Calculated properties

| formula | symmetry | system | theory | remark | result |
|---|---|---|---|---|---|
| Sr3V2O8 | C2 | +1.6% biaxial strain in the (001) plane, other dimensions held | DFT (PBEsol) | - | average nearest-neighbor distance 1.888 Å; shortest bond length from V to its first coordination sphere 1.697 Å; distance from V to its farthest first-shell neighbor 1.724 Å |
| Ca2MgNi4Al3 | P-4m2 | +1.6% uniaxial strain along [001], other dimensions held | r2SCAN meta-GGA | - | average nearest-neighbor distance 2.568 Å; shortest bond length from Ni to its first coordination sphere 2.383 Å; distance from Ni to its farthest first-shell neighbor 2.519 Å |
| Pt3TeS3Se2 | P3m1 | -3% biaxial strain in the (0001) plane, other dimensions held | r²SCAN+D3(BJ) | - | average nearest-neighbor distance 2.443 Å; shortest bond length from Pt to its first coordination sphere 2.401 Å; distance from Pt to its farthest first-shell neighbor 2.593 Å |
| In5SbS4Te5 | P3m1 | on the lattice of Bi5SbS4Te5 | r²SCAN+D3(BJ) | - | average nearest-neighbor distance 2.837 Å; mean radius of the first coordination shell around the indium site 2.827 Å |
| AgAs2BiSe6 | - | two-dimensional structure, on the lattice of AgP2BiSe6 | DFT (PBEsol) | - | average nearest-neighbor distance 2.436 Å; vertical distance between the top and bottom atoms 3.623 Å; As-site bond length averaged over the 4 nearest neighbours 2.390 Å |
| Au3Ga3Se4Te2 | - | sheet | r2SCAN meta-GGA | - | average nearest-neighbor distance 2.468 Å; vertical distance between the top and bottom atoms 6.465 Å; unit-cell parameter a 3.814 Å; cell length b 20.93 Å; Au-site bond length averaged over the 4 nearest neighbours 2.780 Å |
| In6WO12 | R-3 | on the lattice of Tl6WO12 | r2SCAN meta-GGA | - | average nearest-neighbor distance 2.069 Å; In-site bond length averaged over the 6 nearest neighbours 2.273 Å |
| LaRuSnSi | P21/m | on the lattice of LaRuGeSi | r2SCAN meta-GGA | - | average nearest-neighbor distance 2.557 Å; Sn-site bond length averaged over the 3 nearest neighbours 2.669 Å |
| Y3Ga2Al2N7 | R3m | on the lattice of Sc3Ga2Al2N7 | HSE06 hybrid DFT | - | average nearest-neighbor distance 2.114 Å; Y-site bond length averaged over the 6 nearest neighbours 2.255 Å |
| NpNi2Ge2 | P4/mmm | +1.5% uniaxial strain along [001], other dimensions held | DFT (PBEsol) | - | average nearest-neighbor distance 2.487 Å |
| In4BiAs2 | P1 | on the lattice of Sn4BiAs2 | DFT (PBEsol) | - | average nearest-neighbor distance 2.728 Å; mean radius of the first coordination shell around the indium site 2.915 Å |
| AlAs (aluminum arsenide) | Pa-3 | on the lattice of GaAs | r2SCAN meta-GGA | - | average nearest-neighbor distance 2.408 Å; Al-site bond length averaged over the 4 nearest neighbours 2.487 Å |
| Sc5P4Se | Immm | on the lattice of Sc5As4Se | r2SCAN meta-GGA | - | average nearest-neighbor distance 2.695 Å; P-site bond length averaged over the 6 nearest neighbours 2.720 Å |
| CuTiF6 (copper(II) hexafluorotitanate) | Immm | on the lattice of CuZrF6 | DFT (PBEsol) | - | average nearest-neighbor distance 1.928 Å; Ti-site bond length averaged over the 6 nearest neighbours 1.903 Å |
| BN (boron nitride) | P-6m2 | +3% uniaxial strain along [1-100], other dimensions held | r²SCAN+rVV10 | - | average nearest-neighbor distance 1.459 Å; shortest bond length from N to its first coordination sphere 1.459 Å; distance from N to its farthest first-shell neighbor 1.481 Å |
| Sc2InTe | P63/mmc | on the lattice of Sc2InSe | r2SCAN meta-GGA | - | average nearest-neighbor distance 2.837 Å; Te-site bond length averaged over the 6 nearest neighbours 2.808 Å |
| TlYbBr3 | Pm-3m | - | HSE06 hybrid DFT | doubtful: two programs disagree under PBEsol | average nearest-neighbor distance 3.047 Å; unit-cell parameter a 5.628 Å; Tl-site bond length averaged over the 12 nearest neighbours 3.979 Å |
| NbRu3 | I4/mmm | on the lattice of NbAl3 | r2SCAN meta-GGA | - | average nearest-neighbor distance 2.709 Å; Ru-site bond length averaged over the 12 nearest neighbours 2.819 Å |
| LaTaO4 | Cmc21 | +1.5% shear strain between [001] and [100] | HSE06 hybrid DFT | - | average nearest-neighbor distance 2.020 Å; shortest bond length from O to its first coordination sphere 1.901 Å; distance from O to its farthest first-shell neighbor 2.081 Å |
| YCoF6 | R-3 | on the lattice of InCoF6 | r2SCAN meta-GGA | - | average nearest-neighbor distance 1.932 Å; Y-site bond length averaged over the 6 nearest neighbours 2.172 Å |
| ZrNi3Ge2Si2 | Pm | +3.6% shear strain between [010] and [100] | r2SCAN meta-GGA | - | average nearest-neighbor distance 2.351 Å; shortest bond length from Ni to its first coordination sphere 2.222 Å; distance from Ni to its farthest first-shell neighbor 2.951 Å |
| NaLiMgZrSe4 | P2/m | -1.5% uniaxial strain along [100], other dimensions held | HSE06 hybrid DFT | - | average nearest-neighbor distance 2.724 Å; shortest bond length from Zr to its first coordination sphere 2.666 Å; distance from Zr to its farthest first-shell neighbor 2.721 Å |
| BaMgCu | P4/nmm | +2% biaxial strain in the (001) plane, other dimensions held | r2SCAN meta-GGA | - | average nearest-neighbor distance 2.975 Å; shortest bond length from Mg to its first coordination sphere 2.740 Å; distance from Mg to its farthest first-shell neighbor 3.140 Å |
| MgSc2S4 (magnesium scandium sulfide) | R-3m | +1.8% shear strain between [11-20] and [1-100] | r²SCAN+D3(BJ) | - | average nearest-neighbor distance 2.418 Å; shortest bond length from S to its first coordination sphere 2.341 Å; distance from S to its farthest first-shell neighbor 2.471 Å |